crystal; case; functional; remark; result
clean m-ZrO2(-111); "surface Zr atom (bonded to 6 O, and to N of the adsorbate; 1.2 Å below the adsorbate-free surface's top heavy atom) beside reacted trisilylamine (split into SiH3 (on O) and H6NSi2 (on Zr)), at a coverage of 0.75/nm²"; PBEsol ΔSCF on r2SCAN+rVV10 geometries; "its lab check passed, but had no case like this; other products may be lower; less sure for a transition metal in a compound"; Zr 3d5/2 binding energy shift relative to the substrate peak -0.28 eV
(101) face of alpha-cristobalite SiO2 carrying 4.9 hydroxyls per square nanometre as single silanols; "Zr atom (in C4H13N2Zr; bonded to H and 2 N, and to 2 O of the surface) of the adsorbed product of the step O-Zr(NMe2)3* → O-ZrH(NMe2)2* + MeN=CH2 (earlier: Zr(NMe2)4 binds at O-H and loses NMe2 as HNMe2), at a coverage of 0.61/nm²"; r2SCAN ΔSCF on r2SCAN+rVV10 geometries; "not checked against measurements; the product may have lower forms; less sure for a transition metal in a compound"; "core-level Zr 3d5/2 binding-energy shift (relative to Zr bonded to 4 N in gaseous Zr(NMe2)4) 0.92 eV; initial-state part of the Zr 3d5/2 shift (relative to Zr bonded to 4 N in gaseous Zr(NMe2)4) 1.29 eV; final-state (screening) part of the Zr 3d5/2 shift (relative to Zr bonded to 4 N in gaseous Zr(NMe2)4) -0.37 eV"